## orthorhombic AcMn2O8Sr3 (Amm2)
r²SCAN+U results
vibrational Helmholtz energy A_vib at 50 K: 53 meV per atom
vibrational Helmholtz energy A_vib at 100 K: 51 meV per atom
vibrational Helmholtz energy A_vib at 200 K: 40 meV per atom
vibrational Helmholtz energy A_vib at 298 K: 20 meV per atom
vibrational Helmholtz energy A_vib at 600 K: -79 meV per atom
vibrational Helmholtz energy A_vib at 1000 K: -267 meV per atom

## cubic Cl8Li6V (Fm-3m)
r²SCAN+U results
vibrational Helmholtz energy A_vib at 50 K: 36 meV per atom
vibrational Helmholtz energy A_vib at 100 K: 33 meV per atom
vibrational Helmholtz energy A_vib at 200 K: 18 meV per atom
vibrational Helmholtz energy A_vib at 298 K: -8 meV per atom
vibrational Helmholtz energy A_vib at 600 K: -130 meV per atom
vibrational Helmholtz energy A_vib at 1000 K: -350 meV per atom

## orthorhombic B3Ge (Imma)
DFT (r2SCAN) results
vibrational Helmholtz energy A_vib at 50 K: 107 meV per atom
vibrational Helmholtz energy A_vib at 100 K: 106 meV per atom
vibrational Helmholtz energy A_vib at 200 K: 102 meV per atom
vibrational Helmholtz energy A_vib at 298 K: 92 meV per atom
vibrational Helmholtz energy A_vib at 600 K: 36 meV per atom
vibrational Helmholtz energy A_vib at 1000 K: -87 meV per atom

## trigonal Bi2Se3 (P-3m1)
r²SCAN+rVV10 results
vibrational Helmholtz energy A_vib at 50 K: 18 meV per atom
vibrational Helmholtz energy A_vib at 100 K: 10 meV per atom
vibrational Helmholtz energy A_vib at 200 K: -20 meV per atom
vibrational Helmholtz energy A_vib at 298 K: -61 meV per atom
vibrational Helmholtz energy A_vib at 600 K: -234 meV per atom
vibrational Helmholtz energy A_vib at 1000 K: -522 meV per atom

## rhombohedral CeRbS2 (R-3m)
r²SCAN+rVV10 results
vibrational Helmholtz energy A_vib at 50 K: 27 meV per atom
vibrational Helmholtz energy A_vib at 100 K: 22 meV per atom
vibrational Helmholtz energy A_vib at 200 K: 0.0 meV per atom
vibrational Helmholtz energy A_vib at 298 K: -33 meV per atom
vibrational Helmholtz energy A_vib at 600 K: -178 meV per atom
vibrational Helmholtz energy A_vib at 1000 K: -430 meV per atom

## monoclinic CsGaO4Ti (Cm)
DFT (r2SCAN) results
vibrational Helmholtz energy A_vib at 50 K: 61 meV per atom
vibrational Helmholtz energy A_vib at 100 K: 57 meV per atom
vibrational Helmholtz energy A_vib at 200 K: 41 meV per atom
vibrational Helmholtz energy A_vib at 298 K: 18 meV per atom
vibrational Helmholtz energy A_vib at 600 K: -92 meV per atom
vibrational Helmholtz energy A_vib at 1000 K: -293 meV per atom

## MgSbF6 (R-3)
DFT (r2SCAN) results
vibrational Helmholtz energy A_vib at 50 K: 47 meV per atom
vibrational Helmholtz energy A_vib at 100 K: 44 meV per atom
vibrational Helmholtz energy A_vib at 200 K: 30 meV per atom
vibrational Helmholtz energy A_vib at 298 K: 6 meV per atom
vibrational Helmholtz energy A_vib at 600 K: -105 meV per atom
vibrational Helmholtz energy A_vib at 1000 K: -310 meV per atom

## orthorhombic Br2Ga (Pnna)
r²SCAN+rVV10 results
vibrational Helmholtz energy A_vib at 50 K: 17 meV per atom
vibrational Helmholtz energy A_vib at 100 K: 8 meV per atom
vibrational Helmholtz energy A_vib at 200 K: -26 meV per atom
vibrational Helmholtz energy A_vib at 298 K: -70 meV per atom
vibrational Helmholtz energy A_vib at 600 K: -252 meV per atom
vibrational Helmholtz energy A_vib at 1000 K: -553 meV per atom

## FePO4·H2O (C2/c)
r²SCAN+U results
vibrational Helmholtz energy A_vib at 50 K: 138 meV per atom
vibrational Helmholtz energy A_vib at 100 K: 137 meV per atom
vibrational Helmholtz energy A_vib at 200 K: 131 meV per atom
vibrational Helmholtz energy A_vib at 298 K: 120 meV per atom
vibrational Helmholtz energy A_vib at 600 K: 60 meV per atom
vibrational Helmholtz energy A_vib at 1000 K: -65 meV per atom

## orthorhombic Ba3P4 (Fdd2)
r²SCAN+rVV10 results
vibrational Helmholtz energy A_vib at 50 K: 30 meV per atom
vibrational Helmholtz energy A_vib at 100 K: 25 meV per atom
vibrational Helmholtz energy A_vib at 200 K: 3 meV per atom
vibrational Helmholtz energy A_vib at 298 K: -29 meV per atom
vibrational Helmholtz energy A_vib at 600 K: -171 meV per atom
vibrational Helmholtz energy A_vib at 1000 K: -419 meV per atom

## tetragonal Ba4ORbSb3 (I4/mcm)
r²SCAN+rVV10 results
vibrational Helmholtz energy A_vib at 50 K: 18 meV per atom
vibrational Helmholtz energy A_vib at 100 K: 10 meV per atom
vibrational Helmholtz energy A_vib at 200 K: -21 meV per atom
vibrational Helmholtz energy A_vib at 298 K: -64 meV per atom
vibrational Helmholtz energy A_vib at 600 K: -239 meV per atom
vibrational Helmholtz energy A_vib at 1000 K: -531 meV per atom

## cubic GaLiMoRu (F-43m)
DFT (r2SCAN) results
vibrational Helmholtz energy A_vib at 50 K: 46 meV per atom
vibrational Helmholtz energy A_vib at 100 K: 44 meV per atom
vibrational Helmholtz energy A_vib at 200 K: 32 meV per atom
vibrational Helmholtz energy A_vib at 298 K: 10 meV per atom
vibrational Helmholtz energy A_vib at 600 K: -96 meV per atom
vibrational Helmholtz energy A_vib at 1000 K: -296 meV per atom

## wurtzite InP (P63mc)
r²SCAN+rVV10 results
vibrational Helmholtz energy A_vib at 50 K: 38 meV per atom
vibrational Helmholtz energy A_vib at 100 K: 34 meV per atom
vibrational Helmholtz energy A_vib at 200 K: 15 meV per atom
vibrational Helmholtz energy A_vib at 298 K: -13 meV per atom
vibrational Helmholtz energy A_vib at 600 K: -140 meV per atom
vibrational Helmholtz energy A_vib at 1000 K: -368 meV per atom

## trigonal Ho2O2Se (P-3m1)
DFT (r2SCAN) results
vibrational Helmholtz energy A_vib at 50 K: 47 meV per atom
vibrational Helmholtz energy A_vib at 100 K: 44 meV per atom
vibrational Helmholtz energy A_vib at 200 K: 30 meV per atom
vibrational Helmholtz energy A_vib at 298 K: 7 meV per atom
vibrational Helmholtz energy A_vib at 600 K: -104 meV per atom
vibrational Helmholtz energy A_vib at 1000 K: -309 meV per atom

## Mn4Al13Si4 (F-43m)
DFT (r2SCAN) results
vibrational Helmholtz energy A_vib at 50 K: 48 meV per atom
vibrational Helmholtz energy A_vib at 100 K: 47 meV per atom
vibrational Helmholtz energy A_vib at 200 K: 36 meV per atom
vibrational Helmholtz energy A_vib at 298 K: 17 meV per atom
vibrational Helmholtz energy A_vib at 600 K: -83 meV per atom
vibrational Helmholtz energy A_vib at 1000 K: -273 meV per atom

## SrYAgSe3 (P21/m)
r²SCAN+rVV10 results
vibrational Helmholtz energy A_vib at 50 K: 22 meV per atom
vibrational Helmholtz energy A_vib at 100 K: 16 meV per atom
vibrational Helmholtz energy A_vib at 200 K: -9 meV per atom
vibrational Helmholtz energy A_vib at 298 K: -45 meV per atom
vibrational Helmholtz energy A_vib at 600 K: -201 meV per atom
vibrational Helmholtz energy A_vib at 1000 K: -468 meV per atom

## triclinic C10H8CoN6O4S2 (P-1)
r²SCAN+rVV10 results
vibrational Helmholtz energy A_vib at 50 K: 173 meV per atom
vibrational Helmholtz energy A_vib at 100 K: 171 meV per atom
vibrational Helmholtz energy A_vib at 200 K: 165 meV per atom
vibrational Helmholtz energy A_vib at 298 K: 154 meV per atom
vibrational Helmholtz energy A_vib at 600 K: 97 meV per atom
vibrational Helmholtz energy A_vib at 1000 K: -19 meV per atom

## triclinic MgMnO5Si (P-1)
r²SCAN+U results
vibrational Helmholtz energy A_vib at 50 K: 87 meV per atom
vibrational Helmholtz energy A_vib at 100 K: 86 meV per atom
vibrational Helmholtz energy A_vib at 200 K: 81 meV per atom
vibrational Helmholtz energy A_vib at 298 K: 69 meV per atom
vibrational Helmholtz energy A_vib at 600 K: 3 meV per atom
vibrational Helmholtz energy A_vib at 1000 K: -139 meV per atom

## cubic FeGaIrTi (F-43m)
DFT (r2SCAN) results
vibrational Helmholtz energy A_vib at 50 K: 38 meV per atom
vibrational Helmholtz energy A_vib at 100 K: 36 meV per atom
vibrational Helmholtz energy A_vib at 200 K: 22 meV per atom
vibrational Helmholtz energy A_vib at 298 K: -2 meV per atom
vibrational Helmholtz energy A_vib at 600 K: -117 meV per atom
vibrational Helmholtz energy A_vib at 1000 K: -329 meV per atom

## monoclinic InPO4·2H2O (P2_1/c)
DFT (r2SCAN) results
vibrational Helmholtz energy A_vib at 50 K: 161 meV per atom
vibrational Helmholtz energy A_vib at 100 K: 159 meV per atom
vibrational Helmholtz energy A_vib at 200 K: 153 meV per atom
vibrational Helmholtz energy A_vib at 298 K: 141 meV per atom
vibrational Helmholtz energy A_vib at 600 K: 79 meV per atom
vibrational Helmholtz energy A_vib at 1000 K: -47 meV per atom

## rhombohedral LiNO3 (R-3c)
DFT (r2SCAN) results
vibrational Helmholtz energy A_vib at 50 K: 102 meV per atom
vibrational Helmholtz energy A_vib at 100 K: 101 meV per atom
vibrational Helmholtz energy A_vib at 200 K: 94 meV per atom
vibrational Helmholtz energy A_vib at 298 K: 80 meV per atom
vibrational Helmholtz energy A_vib at 600 K: 7 meV per atom
vibrational Helmholtz energy A_vib at 1000 K: -138 meV per atom

## CrPSe2S2 (C2/m)
r²SCAN+rVV10 results
vibrational Helmholtz energy A_vib at 50 K: 44 meV per atom
vibrational Helmholtz energy A_vib at 100 K: 41 meV per atom
vibrational Helmholtz energy A_vib at 200 K: 26 meV per atom
vibrational Helmholtz energy A_vib at 298 K: 1 meV per atom
vibrational Helmholtz energy A_vib at 600 K: -114 meV per atom
vibrational Helmholtz energy A_vib at 1000 K: -326 meV per atom

## orthorhombic TlHCO2 (Pnna)
DFT (r2SCAN) results
vibrational Helmholtz energy A_vib at 50 K: 123 meV per atom
vibrational Helmholtz energy A_vib at 100 K: 118 meV per atom
vibrational Helmholtz energy A_vib at 200 K: 100 meV per atom
vibrational Helmholtz energy A_vib at 298 K: 74 meV per atom
vibrational Helmholtz energy A_vib at 600 K: -35 meV per atom
vibrational Helmholtz energy A_vib at 1000 K: -225 meV per atom

## orthorhombic Au2Cs2Te4Ti (C222)
r²SCAN+rVV10 results
vibrational Helmholtz energy A_vib at 50 K: 16 meV per atom
vibrational Helmholtz energy A_vib at 100 K: 6 meV per atom
vibrational Helmholtz energy A_vib at 200 K: -28 meV per atom
vibrational Helmholtz energy A_vib at 298 K: -73 meV per atom
vibrational Helmholtz energy A_vib at 600 K: -258 meV per atom
vibrational Helmholtz energy A_vib at 1000 K: -563 meV per atom